Formula	Symmetry	Case	Method	Remark	Result
β-ZrF4(100) with one added ZrF4 unit	-	reaction Zr(NMe2)3* + F* → ZrF(NMe2)3(g) at the added Zr atom (originally bonded to 6 F), 1.54 nm² cell	r2SCAN+rVV10	not checked against measurements	E_des of the etch product 3.34 eV
gas-phase oxidative addition of CH3OH to the ruthenium complex Ru(cod)(CO)2, yielding RuH(CH3O)(cod)(CO)2	-	cod: 1,5-cyclooctadiene	PBE0-D3(BJ)//ωB97X-D3(BJ)	the same calculation in ωB97M-V missed its lab check on activation energies	Δ‡H at 298 K (singlet PES, referenced to separated reactants) 68.9 kJ/mol
gaseous CFCl2	-	name: dichlorofluoromethyl radical	G0W0@ωB97X-D3(BJ)//ωB97X-D3(BJ)	not checked against measurements	binding energy of occupied level 1, counted from the highest, with levels of like energy grouped 9.5 eV; binding energy of occupied level 2, counted from the highest, with levels of like energy grouped 12.3 eV; binding energy of occupied level 3, counted from the highest, with levels of like energy grouped 12.6 eV; binding energy of occupied level 4, counted from the highest, with levels of like energy grouped 12.9 eV; binding energy of occupied level 5, counted from the highest, with levels of like energy grouped 13.4 eV; binding energy of occupied level 6, counted from the highest, with levels of like energy grouped 13.7 eV
OH/Si(111) at 1 ML coverage (one OH atop each surface Si)	-	band of the symmetric Si-C stretch of CH3 bonded to Si (mixed with the symmetric Si-O stretch of O bonded to two Si; one mode per cell) at the reacting site after the step O-H* + SiMe3(NMe2) → O-SiMe3* + HNMe2, 1.2 nm² cell	PBEsol	not checked against measurements; an idealized termination; the product may have lower forms	IR intensity per cell with the field normal to the surface 1.1 km/mol
short-circuited RuAl(110)/Hf0.5Zr0.5O2(001)/RuAl(110) capacitor with a ferroelectric Pca2_1 film	-	8 cation planes thick, ordered alloy, CsCl-type RuAl strained to fit the film, abrupt single-domain model, polarization counted from cubic fluorite, with 1 O removed for each outermost cation at its top interface, polarized toward the top interface, at the interface that the polarization points toward	r2SCAN+rVV10	not checked against measurements; the film reconstructed here	distance between the film's outermost cation plane and the first electrode plane 2.26 Å; buckling of the first electrode layer 0.44 Å; areal Bader charge density of the nearer half of the electrode -5.94 e/nm²
acid hydrolysis of the Ge–Se bond in the GeSe cluster model GeH2(OH)-SeGeH3 by aqueous H3O⁺	-	3 further explicit waters, etchant at 1 mol/L, associative path	ωB97M-V/SMD//B3LYP-D4	this method missed its lab check; the vibrations don't confirm a saddle; probably too high, as the hydronium must stay beside the bond	G_rel(TS2) at 25 °C (Ge–O bond making, isolated reactants = 0) 99.6 kJ/mol
perovskite SrZrO3 with 4 Zr replaced by Sn in a supercell of 8 formula units	-	one quasi-random cell, stress-free, space group P-1, pseudocubic axes a ≤ b ≤ c	PBEsol on r2SCAN+rVV10 geometries	not checked against measurements	average Born effective charge of Sn along the a axis 4.45 e; average Sn Born charge Z* parallel to b 4.44 e; average c-axis Born charge of tin 4.44 e; average Born effective charge of O along the a axis -2.52 e; average O Born charge Z* parallel to b -2.54 e; average c-axis Born charge of oxygen -2.54 e
4H-carborundum	No. 186	point defect F_i, 4H polytype, charge +1	r2SCAN + T-matrix	not checked against measurements; the defect's scattering is probably a little low; a charged defect's resonance can depend on the cell's size; rough, as an atom is too loosely held to be harmonic	ν_res, lowest resonant scattering frequency of phonons, sharp or broad, from phase shifts 2.0 THz
α-cristobalite SiO2(101) with 4.9 Q³ silanols/nm²	-	Mn atom (in CHMnO2; bonded to O, and to 3 O of the surface) of the adsorbed product of the step O-Mn(EtCp)* + HCOOH → O-Mn(O2CH)* + EtCpH (earlier: Mn(EtCp)2 binds at O-H and loses EtCp as EtCpH), coverage 0.61 per nm²	HSE06 ΔSCF on r2SCAN+rVV10 geometries	not checked against measurements; the product may have lower forms; less sure, as electrons probably drifted into a level that the hole pulls down; about the mean of a spin-split line; less sure for a transition metal in a compound	core-level Mn 2p3/2 binding-energy shift (relative to Mn bonded to 8 C in gaseous Mn(MeCp)(CO)3) 1.78 eV
aqueous cleavage of the B-N bond of B(OH)2-NHBH2 (a cluster model of boron nitride) by water	-	3 further explicit waters, in pure water, an alternative to the lowest path found, associative path	LC-ωPBE-D3(BJ)/SMD//B3LYP-D4	this method missed its lab check; a structure keeps a stray imaginary mode	free energy of activation ΔG_act (25 °C, max. rise from reactants or any prior minimum) 100.2 kJ/mol
wurtzite-structure ZnO with 25% of its cation sites occupied by Ca	-	(0001) film at -2% biaxial strain, one quasi-random Zn36Ca12O48 cell	r2SCAN+rVV10	-	mass per unit volume 4.929 g/cc; effective polar phonon frequency for E ⊥ c 399 cm-1; effective frequency of polar phonons polarised along c 365 cm-1
CH-substituted 1T-HfSe2 single layer, CH on the Se sublattice, free-standing	-	-	HSE06	depends on the cell's size; a charge is only barely stable; such values missed their lab check	(+1/0) thermodynamic transition level above the valence band edge 0.13 eV; (+1/0) thermodynamic transition level below the conduction band edge 1.24 eV; vacuum-aligned ε(+1/0) -6.01 eV
otherwise clean Ge(001)-(2×1) surface	-	reaction SnH2* → SnH* + H* (decomposition of an adsorbed fragment; the group's H moves to a surface Ge atom that is two bonds from its site) bridging the two atoms of one dimer (Ge and Ge), 2.56 nm² cell	transition-state theory on RPBE//r2SCAN+rVV10	r2SCAN+rVV10 missed its lab check on barriers	log10 of the rate constant in s⁻¹ at 300 °C 9.0; log10 of the rate constant in s⁻¹ at 400 °C 9.5; log10 of the rate constant in s⁻¹ at 500 °C 9.9
gaseous GeCl3(dmp)	-	name: trichloro(3-dimethylaminopropyl)germane	binary-encounter-Bethe (BEB) theory on Hartree-Fock orbitals with an ωB97M-V threshold	this method missed its lab check	total electron ionization (EI) cross-section maximum 26.7 Å²
α-gallium mononitride	-	point defect Fe_i, net spin 5 μB at charge +3 and 4 μB at charge +2	HSE06	-	mass-weighted structural difference ΔQ = (Σ mi ΔR_i²)^½ between charge states +3 and +2 1.62 amu^½ Å; largest shift in atomic position between the relaxed +3 and +2 charge states 0.14 Å
complex of TaH2(CH3)Cl2 with AlH2(CH3) formed when TaH(CH3)2Cl2 and AlH3 exchange ligands in the gas phase	-	singlet	ωB97X-D3(BJ)	-	ΔS(298 K, 1 bar) relative to separated reactants -157.2 J/(mol K); internuclear distance R(Ta–Al) of the additional bond between the two reactant fragments 2.80 Å; MBO(Ta–Al) for the additional bond between reactants 1 and 2 0.39; internuclear distance R(Ta–H) of the additional bond between the two reactant fragments 1.90 Å; MBO(Ta–H) for the additional bond between reactants 1 and 2 0.50; sum of Hirshfeld atomic charges Σq over the fragment from reactant 1 -0.10 e
amorphous HfO2 with 6.7 OH per nm²	-	C atom (in a molecule with no bond to the surface; bonded to 3 H and S) of intact adsorbed MeSO3H, coverage 0.84 per nm²	r2SCAN on r2SCAN+rVV10 geometries	one small patch, and a learned potential made the glass; at best metastable, as a reacted form is lower	ground-state q_Bader(C) -0.22 e; final-state partial charge on C from Bader analysis, including the charge of the core hole -1.19 e; adsorbate Bader electron gain in the core-hole state (overstates charge transfer) 0.10
O-vacancy defect near the HfO2(100) (orthorhombic)/SiO2 (amorphous) interface	-	4.5 Å into the orthorhombic HfO2 from interface 1, at a site bonded to 3 Hf, Fermi level at the VBM of orthorhombic HfO2, against O2 molecules	r²SCAN	one site in one model; not checked against measurements	defect formation energy in charge state +1 3.42 eV; defect formation energy in charge state 0 6.89 eV; defect formation energy in charge state -1 11.51 eV; defect formation energy in charge state -2 15.91 eV
zirconium(IV) carbide	No. 225	in tension along [111], other stresses relaxed	r²SCAN	this method missed its lab check; in r2SCAN an instability sets in before the peak	tensile σ_ideal (first true-stress peak) 80.2 GPa; ratio of theoretical strength to Young's modulus (σth/E) 0.202
hydrolysis of the Si–N bond in the silicon nitride cluster model Si(NH2)2(OH)-NHSiH3 by water in aqueous solution	-	6 further explicit waters, in pure water, associative path	PBE0-D3(BJ)/SMD//B3LYP-D4	this method missed its lab check	G(reactant complex) − G(separated reactants) at 25 °C 2.5 kJ/mol; ΔG of the first intermediate (adduct) vs. separated reactants at 25 °C 39.7 kJ/mol; Gibbs energy ΔG of the 2nd intermediate (addition complex) relative to the infinitely separated reactants at 25 °C 36.8 kJ/mol; free energy of adduct intermediate IM3 with respect to the isolated reactants at 25 °C -13.2 kJ/mol; ΔG‡ of TS4 (H transfer) measured from the separated reactants at 25 °C 17.9 kJ/mol; free energy of the adduct INT4 relative to the isolated reactants at 25 °C 15.0 kJ/mol
reaction Hf(CH3OH)(MeCp)2N* → Hf(MeCp)2N* + CH3OH* on Hf/N-terminated HfN(100)	-	-	harmonic transition-state theory on rev-vdW-DF2	this method missed its lab check on barriers; an adsorbate's ring lies on the surface, and has nearly left its metal	base-10 logarithm of the per-site reverse rate constant in s⁻¹ at 300 °C and unit coverages 6.9
dicobalt hexacarbonyl tert-butylacetylene adsorbed on clean Ti(0001)	-	coverage 0.84 per nm², reacted: 1 of its Co on 3 Ti, 1 of its O on 1 Ti, 5 of its C on 3 Ti, 4 of its O on 3 Ti, 1 of its Co on 2 Ti, rearranged, and in the adsorbate 1 Co-Co bond opened and 1 C-C and 1 Co-C bonds formed	rev-vdW-DF2	the same calculation in r2SCAN+rVV10 missed its lab check; the program warned about an electronic state; other products may be lower	adsorption energy of the reacted state relative to the gas-phase molecule (negative if exothermic) -14.83 eV
bare Rh(111) surface	-	ordered monolayer of the alcohol C4H10O (R-OH → RO* + ½ H2, R = butyl), 4.6 molecules per nm², 2 per cell	optB88-vdW on rev-vdW-DF2 geometries	not checked against measurements; noisy by about 0.05 eV	bare-surface work function Φ0 5.47 eV
Ta + Hg system (two neutral atoms in free space)	-	lowest electronic state found, head-on collision, by centre-of-mass energy	scalar-relativistic MP2	not checked against measurements; lacks spin-orbit coupling, which matters here	turning-point distance for a collision energy of 1 eV 2.305 Å; turning-point distance for a collision energy of 30 eV 1.547 Å; turning-point distance for a collision energy of 100 eV 1.257 Å